NiCp(NO) adsorbed on Ni-terminated δ-Ni2Si(100) (axes b < a < c) precovered with 5.7 CH3 per nm², 1.05 nm² cell by rev-vdW-DF2 (remark: the layer rearranges into a higher form than its reference, and a lower one may exist) -> Ni-N bond length within the adsorbate 1.79 Å, N-O bond length within the adsorbate 1.20 Å